We ran SevenNet-0 (machine-learned potential) on GaIn5N6 (P3m1) (+1.2% uniaxial strain along [0001]) and found that its volume is 15.4 Å³/atom.
When RuCo7 (Amm2) (+1% [010] uniaxial strain) is calculated with PBE, the volume is 11.3 Å³/atom.
We ran r2SCAN on In2GaAlO6 (Cm) and found that its mean electron mass is 0.24 m_e.
We ran LDA on SnPtS4 (P2/m) and found that its computed band gap is 0.60 eV.